When NaYSn2O6 (P4/mmm) is calculated with DFT (LDA) (remark: doubtful: it includes the strain energy of another functional's geometry), the E_form is -2.21 eV atom⁻¹. When Pb2TiZrO6 (P4/mmm) is calculated with SevenNet-l3i5+D3(BJ) (machine-learned potential), the E_form is -2.38 eV atom⁻¹. As measured, SiO2 (P41212) has a formation enthalpy of -909.5 kJ/mol (α-cristobalite, 298 K). We ran DFT-PBE on alpha-cristobalite silica and found that its E_form is -2.81 eV atom⁻¹. We ran MACE-MPA-0 (machine-learned potential) on YLuPBi (R3m) and found that its E_form is -1.18 eV atom⁻¹.